- ordered NbAs0.5P0.5 [Imm2, no. 44], biaxially strained by -1.5% in the (001) plane: DFT-LDA length of lattice vector a 3.285 Å, lattice constant b 3.327 Å, c-axis lattice parameter 11.56 Å, mass density 7.672 g cm⁻³, average distance from each atom to its closest neighbor 2.511 Å, minimum first-shell coordination distance d_min of P 2.493 Å
- LaYAl2O6 [R32], +1.6% biaxial strain in the (0001) plane, other dimensions held: MACE-MPA-0 (machine-learned potential) ΔE vs. the undeformed cell 8.208 meV per atom, ⟨σ∥⟩ (tension positive) 7.364 GPa
- ordered Sn0.25Ge0.75Te [Cm, no. 8], biaxially strained by +1.2% in the (001) plane: SCAN calculated energy gap 0.4 eV
- CrTi4NbN6 [P-3m1, no. 164], uniaxial [0001] strain of +1%: DFT (PBEsol) spin polarisation near the Fermi level 4.69 %, stress along the uniaxial loading direction (positive for tension) 3.599 GPa
- Ti3Mn3Sn2 [P-6m2, no. 187], uniaxial [0001] strain of +1%: SevenNet-l3i5 (machine-learned potential) atomic volume 16 A^3/atom
- α-NbPd3, biaxially strained by -1.2% in the (100) plane: r2SCAN meta-GGA DOS within ~0.2 eV of EF 0.450 states/eV per atom, mean carrier speed at the Fermi energy 4.761 10⁵ m/s, ΔE vs. the undeformed cell 3.620 meV per atom, ⟨σ∥⟩ (tension positive) -3.189 GPa
- VTiCN [P4/mmm], +1% uniaxial strain along [001]: GFN1-xTB (tight binding) atomic volume 9 A^3/atom
- Ba2FeTaO6 [P4/mmm, no. 123]: DFT-LDA ΔEf -2.9 eV per atom
- BaZn2PAs [P4mm]: BLYP (remark: doubtful: it includes the strain energy of another functional's geometry) ΔEf -0.7 eV per atom
- Li3Co3VO8 [C2/m]: PBE+U magnetic moment 0.1 Bohr magnetons per atom
- IrTiSi4 [R-3m, no. 166], under an applied pressure of 2 GPa: DFT (PBE) DOS within ~0.2 eV of EF 0.368 states/eV per atom
- MgGeO2 [P4mm], on the lattice of MgSnO2: HSE06@PBE calculated energy gap 2.4 eV
- L12 SnPd3: BLYP Voigt–Reuss–Hill shear modulus 37.84 GPa, E_Hill 101.9 GPa, C11 153.3 GPa, C12 89.29 GPa, C44 42.31 GPa, VRH Poisson's ratio 0.346
- K5LiS3 [P-62m, no. 189]: r2SCAN meta-GGA mass density 1.752 g cm⁻³, average distance from each atom to its closest neighbor 2.815 Å, length of lattice vector a 8.380 Å, c-axis lattice parameter 4.654 Å, Li-site bond length averaged over the 3 nearest neighbours 2.361 Å
- Sr2TaSnO6 [P4/mmm, no. 123]: SevenNet-0 (machine-learned potential) Voigt–Reuss–Hill shear modulus 70.55 GPa, E_Hill 179.7 GPa, C11 284.3 GPa, C12 58.70 GPa, C13 61.82 GPa, C33 256.8 GPa
- Ti4Al2CN [P-3m1, no. 164]: r²SCAN+rVV10 density of states at the Fermi energy 0.482 states/eV per atom